DFT results

| crystal | symmetry | system | theory | remark | result |
|---|---|---|---|---|---|
| RbCl | R3m, No. 160 | substitutional sulfur on the chlorine site (SCl) (site 2 of 2), 12.5% S | hybrid DFT (HSE06) | doubtful: differences from other cells or methods may come from unequal k-meshes, smearings or other settings | maximum atom-resolved spin moment 0.511 μB |
| SrSnSeTe | Pmm2 | Ag substituting for Sr, 1 in 8 | DFT (r2SCAN) | - | substitution energy 4.4 eV |
| YPd2Sb | P6_3/mmc, No. 194 | - | DFT (r2SCAN) | - | ΔEf -1.0 eV/atom |
| Ti3Ga2N | P4_132, No. 213 | (001)-oriented surface, 8.5 Å film | DFT (r2SCAN) | - | surface formation energy 2.2 J m-2 |
| Co2Ni2Cu | P-3m1, No. 164 | (10-10)-oriented surface, 8.5 Å film | hybrid DFT (HSE06) | - | calculated VBM–CBM gap 0.0 eV |
| hexagonal LiCdBO3 | - | neutral cadmium monovacancy (VCd), 36-atom cell | DFT (r2SCAN) | - | mean outward relaxation of the nearest neighbours around the defect 0.197 Å; largest displacement of a host atom 0.222 Å |
| NbW3Mo2 | P4/mmm, No. 123 | substitutional vanadium on the tungsten site (next to 8 W), 1 in 12 | DFT (r2SCAN) | - | density of states N(E) averaged over approximately EF ± 0.4 eV 0.452 states/eV per atom |
| Ba2UMnS5O | I4mm, No. 107 | - | SOGGA | doubtful: the cell and its end members may not have kept one structure | enthalpy of mixing ΔH_mix from the Fm-3m end members Ba2UMnO6 and Ba2UMnS6 -7.967 meV/atom |
| NiSiO3 | C2/c | (001) surface, 9.7 Å film | r2SCAN+rVV10 | - | magnetization M 0.4 μ_B/atom |
| In4Al3P2As5 | Cm, No. 8 | substitutional silicon on the phosphorus site (SiP) (next to 4 In), 1 in 6 | r2SCAN+D3(BJ) | - | calculated widest band gap in the vicinity of the Fermi level 0.920 eV; calculated HOMO-LUMO gap 0.000 eV |
| Ti5Te | Cmmm, No. 65 | neutral titanium monovacancy (VTi) (site 3 of 3), 36-atom cell | DFT (r2SCAN) | - | density of states N(E) averaged over approximately EF ± 0.4 eV 1.181 states/eV per atom |
| La2RuPd | Fm-3m, No. 225 | (110)-oriented surface, 12.6 Å film | hybrid DFT (HSE06) | - | calculated VBM–CBM gap 0.0 eV |
| full-Heusler FeCo2Ge | - | substitutional zirconium on the iron site (ZrFe), 1 in 8 | DFT (PBEsol) | - | density of states N(E) averaged over approximately EF ± 0.4 eV 1.042 states/eV per atom; spin polarization near the Fermi level -59.42 %; net μ_spin per cell 39.43 μB; maximum atom-resolved spin moment 2.836 μB |
| Sc2ZrO | P6_3/mmc, No. 194 | (10-10)-oriented surface, 5.4 Å film | hybrid DFT (HSE06) | doubtful: it includes the strain energy of another functional's geometry | surface formation energy 1.5 J m-2 |
| L12 TiRh3 | - | substitutional scandium on the titanium site (ScTi), 1 in 8 | r2SCAN+SOC | - | substitution energy 0.2 eV |
| Rh5Co | P-3m1, No. 164 | - | DFT (PBEsol) | - | ΔEf 0.0 eV/atom |